Simulation summary

| Crystal | Space group | Theory | Remark | net magnetization [Bohr magnetons per atom] |
|---|---|---|---|---|
| cubic K<sub>4</sub>Sr<sub>28</sub>Sn<sub>11</sub>Bi<sub>28</sub> | P23 | r2SCAN+rVV10 | - | 0.00 |
| orthorhombic Ba<sub>7</sub>Sr<sub>2</sub>Al<sub>6</sub>O<sub>18</sub> | Pnnm | DFT-r2SCAN | - | 0.00 |
| TiP-type MoC | - | r2SCAN+rVV10 | - | 0.00 |
| tetragonal Tm<sub>2</sub>BiO<sub>2</sub> | I4/mmm | DFT-r2SCAN | 4f moments left out | 0.00 |
| tetragonal Bi<sub>2</sub>ZnO<sub>4</sub> | P4<sub>2</sub>/mbc | r2SCANh | - | 0.00 |
| rhombohedral Fe<sub>3</sub>CoGe<sub>4</sub> | R3 | DFT-r2SCAN | - | 0.00 |
| tetragonal Tc<sub>2</sub>CuIn<sub>8</sub> | P4/mmm | DFT-PBEsol | - | 0.00 |
| orthorhombic CrGeO<sub>4</sub> | Cmmm | DFT-r2SCAN | - | 0.33 |